First-principles data

According to r2SCAN+rVV10, R-3m Bi2Se3(0001) covered by Fm-3m SrCl2(111) has a work per unit area to separate the interface into two free surfaces of 0.164 J/m^2, a shortest interfacial contact distance of 3.44 angstrom and an interface dipole potential of -0.0421 eV.